Simulation summary

At the DFT-r2SCAN level, ZnO in the NaCl (B1) structure containing 25% lithium and 25% aluminum on the metal sites (stress-free, one quasi-random Zn24Li12Al12O48 cell) (remark: not checked against measurements) shows a unit-cell parameter a of 4.155 Å.